W₃Nb (P4₂/mmc, #131) by HSE06 => density of states within about 0.2 eV of the Fermi energy 0.518 states/eV per atom, isotropic shear modulus μ (Hill approximation) 103.8 GPa, Hill Young's modulus E_H 278.1 GPa, C11 560.5 GPa, C12 149.1 GPa, C13 164.5 GPa